crystal & space group & case & functional & remark & energy of substitution [eV] \\
\hline
Nb2SC MAX phase & P63/mmc & B substituting for C, 1 in 8 & MACE-MPA-0 (machine-learned potential) & - & -0.44 \\
ZrSnS₃Se & P3m1 & N-for-Se substitution (N_Se), 1 out of 4 & LDA & doubtful: it includes the strain energy of another functional's geometry & 2.02 \\
ordered Cs₀.₅Rb₀.₅Cl & P4/mmm & Te-for-Cl substitution (Te_Cl), 1 out of 16 & MACE-MPA-0 (machine-learned potential) & - & 3.25 \\
ordered Sn₀.₁₂₅Ge₀.₈₇₅ & Amm2 & Al-for-Sn substitution (Al_Sn), 1 out of 4 & PBE & - & -0.04 \\
Mo2S3Se & P-3m1 & P substituting for S (site 1 of 3), 1 in 18 & PET-OMat-S+D3(BJ) (machine-learned potential) & - & 1.55 \\
Ge₂Si & P2₁/m & B-for-Si substitution (B_Si), 1 out of 8 & LDA & doubtful & 0.70 \\
SnGe & P3m1 & Mn substituting for Sn, 1 in 18 & r2SCAN & doubtful & 0.82 \\
GeSb2Se4 & R3m & Br substituting for Se (next to 3 Ge), 1 in 16 & PET-OMat-S (machine-learned potential) & doubtful: it includes the strain energy of another functional's geometry & -0.42 \\
kesterite copper zinc tin sulfide & - & vanadium-for-Sn substitution, 1 out of 4 & r2SCAN & - & -1.20 \\
pyrargyrite silver orthothioantimonite & - & Pb-for-Sb substitution (Pb_Sb), 1 out of 4 & PBE+D3 & doubtful: it includes the strain energy of another functional's geometry & -0.03 \\
NiFeSb & R3m & Ag-for-Ni substitution (Ag_Ni), 1 out of 8 & r2SCAN+rVV10 & doubtful: it includes the strain energy of another functional's geometry & 1.88 \\
BaCu₂As₂ & I4/mmm & Ag-for-Cu substitution (Ag_Cu), 1 out of 10 & LDA & doubtful: it includes the strain energy of another functional's geometry & 0.27 \\